Computed values

low-cristobalite SiO2 (101) facet terminated by single silanols at 4.9/nm², surface O atom (bonded to H and Si, and to Al of the adsorbate; 0.1 Å above the adsorbate-free surface's top heavy atom) beside intact adsorbed Al(NMe2)3, adsorption density 0.61 nm⁻² | r2SCAN+rVV10 (remark: at best metastable, as a reacted form is lower) | length of the O–H bond 0.97 Å | length of the O–Si bond 1.68 Å | surface–adsorbate O–Al bond length 1.93 Å